{"formula": "WS3", "sg": "Pm-3m", "case": "-0.5% uniaxial strain along [111]", "xc": "PET-OMat-S (machine-learned potential)", "strain energy [meV/atom]": 0.138, "uniaxial stress σ (positive in tension) [GPa]": -0.320}
{"formula": "BeTe", "sg": "F-43m", "case": "+2.25% shear strain between [110] and [001]", "xc": "r²SCAN+SOC", "strain energy [meV/atom]": 1.864, "stress in shear [GPa]": 1.172}
{"formula": "Mn3Sn2", "sg": "Pnma, No. 62", "case": "-0.75% biaxial strain in the (001) plane", "xc": "HSE12", "remark": "doubtful", "strain energy [meV/atom]": 1.072, "average in-plane stress (tensile positive) [GPa]": -0.994}
{"formula": "sigma-phase Ta2Al", "case": "-2.4% biaxial strain in the (001) plane", "xc": "SevenNet-0 (machine-learned potential)", "strain energy [meV/atom]": 15.65, "average in-plane stress (tensile positive) [GPa]": -6.318}
{"formula": "AgC2N3", "sg": "Pnma", "case": "-1.5% biaxial strain in the (001) plane", "xc": "SevenNet-l3i5 (machine-learned potential)", "remark": "doubtful: it relaxed to a cell whose proportions differ from the given one's by over 8%", "strain energy [meV/atom]": 0.393, "average in-plane stress (tensile positive) [GPa]": -0.223}
{"formula": "Ag2SiS3", "sg": "P2_1/c, No. 14", "case": "+1% biaxial strain in the (001) plane", "xc": "SevenNet-0 (machine-learned potential)", "strain energy [meV/atom]": 0.444, "average in-plane stress (tensile positive) [GPa]": 0.257}
{"formula": "BaCu2InSe3S", "sg": "Cm, No. 8", "case": "-1.5% uniaxial strain along [010]", "xc": "PET-MAD-S 1.6 (machine-learned potential)", "strain energy [meV/atom]": 0.986, "uniaxial stress σ (positive in tension) [GPa]": -0.847}
{"formula": "Mn2CoAl3", "sg": "P4/mmm", "case": "-3% biaxial strain in the (001) plane", "xc": "PET-OMat-S (machine-learned potential)", "strain energy [meV/atom]": 19.77, "average in-plane stress (tensile positive) [GPa]": -8.370}
{"formula": "lithium tetraselenophosphate", "sg": "Pmn2_1, No. 31", "case": "-2.4% biaxial strain in the (010) plane, other dimensions held", "xc": "PET-MAD-S 1.6+D3(BJ) (machine-learned potential)", "strain energy [meV/atom]": 5.781, "average in-plane stress (tensile positive) [GPa]": -1.805}
{"formula": "TiCo2NiSi5", "sg": "P3m1, No. 156", "case": "+1.6% uniaxial strain along [11-20], other dimensions held", "xc": "GFN1-xTB (tight binding)", "strain energy [meV/atom]": 2.423, "uniaxial stress σ (positive in tension) [GPa]": 3.197}
{"formula": "C14H4S12", "sg": "P-1", "case": "+2.4% biaxial strain in the (010) plane, other dimensions held", "xc": "rVV10", "strain energy [meV/atom]": 2.269, "average in-plane stress (tensile positive) [GPa]": 0.926}
{"formula": "PtCu5Al4", "sg": "P3m1, No. 156", "case": "-2.4% biaxial strain in the (0001) plane", "xc": "SevenNet-l3i5 (machine-learned potential)", "strain energy [meV/atom]": 12.81, "average in-plane stress (tensile positive) [GPa]": -6.676}
{"formula": "Mg2Mo4NiRh5", "sg": "I4/mmm, No. 139", "case": "+1% biaxial strain in the (001) plane", "xc": "DFT (PBEsol)", "remark": "doubtful", "strain energy [meV/atom]": 2.991}
{"formula": "triple perovskite barium nickel niobate", "case": "-0.75% uniaxial strain along [11-20]", "xc": "CHGNet 0.3.0 (machine-learned potential)", "strain energy [meV/atom]": 0.366, "uniaxial stress σ (positive in tension) [GPa]": -1.132}
{"formula": "SbSeI", "sg": "Pnma", "case": "+0.75% biaxial strain in the (001) plane", "xc": "r²SCAN+D3(BJ)", "strain energy [meV/atom]": 0.419, "average in-plane stress (tensile positive) [GPa]": 0.297}
{"formula": "Pb3SnTe4", "sg": "C2/m, No. 12", "case": "+0.5% biaxial strain in the (001) plane", "xc": "DFT (PBEsol)", "strain energy [meV/atom]": 0.441, "average in-plane stress (tensile positive) [GPa]": 0.436}
{"formula": "Co2Pt2Ni3", "sg": "C2/m", "case": "+2.4% uniaxial strain along [010]", "xc": "EAM (force field)", "strain energy [meV/atom]": 1.945, "uniaxial stress σ (positive in tension) [GPa]": 2.310}
{"formula": "C4H10N2O4", "sg": "Pccn", "case": "+2% biaxial strain in the (010) plane, other dimensions held", "xc": "r²SCAN+D3(BJ)", "strain energy [meV/atom]": 0.840, "average in-plane stress (tensile positive) [GPa]": 0.787}
{"formula": "BeHg4Se5", "sg": "I-4", "case": "+1.6% biaxial strain in the (100) plane", "xc": "DFT (r2SCAN)", "strain energy [meV/atom]": 2.451, "average in-plane stress (tensile positive) [GPa]": 0.920}
{"formula": "rhombohedral arsenic", "case": "+2% uniaxial strain along [1-100]", "xc": "rVV10", "strain energy [meV/atom]": 2.433, "uniaxial stress σ (positive in tension) [GPa]": 1.665}
{"formula": "delafossite AgAlO2", "sg": "R-3m", "case": "-1.6% uniaxial strain along [1-100]", "xc": "DFT (r2SCAN)", "strain energy [meV/atom]": 2.756, "uniaxial stress σ (positive in tension) [GPa]": -4.837}
{"formula": "Ag2O3", "sg": "Fdd2", "case": "+1.12% shear strain between [010] and [001]", "xc": "PET-OMat-S+D3(BJ) (machine-learned potential)", "strain energy [meV/atom]": 0.222, "stress in shear [GPa]": 0.508}
{"formula": "Cd4Se3Te", "sg": "Cm", "case": "+2.4% biaxial strain in the (100) plane, other dimensions held", "xc": "Stillinger-Weber (force field)", "strain energy [meV/atom]": 12.31, "average in-plane stress (tensile positive) [GPa]": 2.697}
{"formula": "B2PAs", "sg": "P3m1", "case": "+2.4% biaxial strain in the (0001) plane, other dimensions held", "xc": "DFT (PBEsol)", "strain energy [meV/atom]": 18.21, "average in-plane stress (tensile positive) [GPa]": 9.253}